Q: What does transition-state theory on r2SCAN+rVV10 give for RuO4 adsorbed on a full inhibitor layer of 2,2,6,6-tetramethyl-3,5-heptanedione (enol) (bound by Hthd → C11H19O2* + ½ H2; 1.9 per nm²), less one molecule per cell, on bare Ru(0001) (1.57 nm² cell, gas at 10 Pa) (remark: not checked against measurements; the adsorbed precursor has a lower state, perhaps behind a barrier; with estimated vibrations)?
A: The log10 θ_eq of the intact molecule at 250 °C, neglecting reactions is 0.0.

Q: What does transition-state theory on optB88-vdW//r2SCAN+rVV10 give for (cyclopentadienyl)tris(dimethylamido)hafnium adsorbed on a full inhibitor layer of diethyl sulfide (bound by Et2S → C4H9S* + ½ H2; 2.7 per nm²) on clean (111) surface of copper (1.48 nm² surface unit cell, gas-phase pressure of 10 Pa) (remark: not checked against measurements; with estimated vibrations)?
A: The log10 θ_eq of the intact molecule at 250 °C, neglecting reactions is -7.0.

Q: What does transition-state theory on rev-vdW-DF2//r2SCAN+rVV10 give for isopropoxodimethylaluminium adsorbed on a full inhibitor layer of (dimethylamino)trimethylsilane (bound by SiMe3(NMe2) → SiC5H14N* + ½ H2; 2.0 per nm²), less one molecule per cell, on clean (110) surface of tungsten (1.48 nm² surface unit cell, gas-phase pressure of 10 Pa) (remark: not checked against measurements; with estimated vibrations)?
A: The log10 θ_eq of the intact molecule at 250 °C, neglecting reactions is 0.0.

Q: What does transition-state theory on r2SCAN+rVV10 give for tricarbonyl(cycloheptatriene)molybdenum adsorbed on a full inhibitor layer of butanethiol (bound by BuSH → C4H9S* + ½ H2; 5.6 per nm²) on bare TiN(100) slab (1.78 nm² surface unit cell, gas-phase pressure of 10 Pa) (remark: not checked against measurements; its electronic state is in doubt; the reference layer relaxed to a lower form; with estimated vibrations)?
A: The log10 θ_eq of the intact molecule at 250 °C, neglecting reactions is -10.5.

Q: What does transition-state theory on optB88-vdW//r2SCAN+rVV10 give for RuO4 adsorbed on a full inhibitor layer of 2,2,6,6-tetramethyl-3,5-heptanedione (enol) (bound by Hthd + OH* → C11H19O2* + H2O; 1.4 per nm²) on amorphous SiO2 film surface with an areal OH density of 4.1/nm² (1.45 nm² surface unit cell, gas-phase pressure of 10 Pa) (remark: not checked against measurements; one patch of a glass that a learned potential made; the reference layer relaxed to a lower form; the slab has a lower form; with estimated vibrations)?
A: The log10 θ_eq of the intact molecule at 250 °C, neglecting reactions is -7.0.

Q: What does transition-state theory on optB88-vdW//r2SCAN+rVV10 give for MoOCl4 adsorbed on a full inhibitor layer of acetic acid (bound by AcOH + OH* → C2H3O2* + H2O; 5.4 per nm²), less one molecule per cell, on amorphous Al2O3 with 7.2 OH per nm² (1.11 nm² cell, gas at 10 Pa) (remark: not checked against measurements; one patch of a glass that a learned potential made; the reference layer relaxed to a lower form; the slab has a lower form; with estimated vibrations)?
A: The log10 θ_eq of the intact molecule at 400 °C, neglecting reactions is -5.2.

Q: What does transition-state theory on optB88-vdW//r2SCAN+rVV10 give for tricarbonyl(cycloheptatriene)molybdenum adsorbed on a full inhibitor layer of butylphosphonic acid (bound by BuPO3H2 → PC4H10O3* + ½ H2; 5.9 per nm²), less one molecule per cell, on clean (110) surface of molybdenum (1.54 nm² surface unit cell, gas-phase pressure of 10 Pa) (remark: not checked against measurements; the reference layer relaxed to a lower form; with estimated vibrations)?
A: The log10 θ_eq of the intact molecule at 250 °C, neglecting reactions is -7.6.

Task: estimate the transition-state theory on optB88-vdW//r2SCAN+rVV10 result for MoOF4 adsorbed on a full inhibitor layer of acetylacetone (enol) (bound by Hacac + NH2* → C5H7O2* + NH3; 3.4 per nm²) on amorphous Si3N4 with 4.3 NH2 and 4.3 NH per nm² (1.16 nm² cell, gas at 10 Pa) (remark: not checked against measurements; one patch of a glass that a learned potential made; the slab has a lower form; with estimated vibrations).
Answer: log10 θ_eq of the intact molecule at 400 °C, neglecting reactions -2.9